formula & space group & theory & result \\
\hline
monoclinic Cr4F11O & No. 3 & r²SCAN+U & depth of the other spin channel's band edge below the valence band maximum 2.04 eV; energy of the other spin channel's band edge above the conduction band minimum 2.33 eV \\
rhombohedral Ce3Na4PbS8 & No. 166 & DFT (r2SCAN) & spontaneous magnetization 0.020 T; P(E_F) 33 % \\
tetragonal AcLiOS & No. 129 & DFT (r2SCAN) & computed E_gap 3.72 eV \\
triclinic C16H20MnN10O4S2 & No. 2 & hybrid DFT (HSE06) & computed E_gap 3.32 eV \\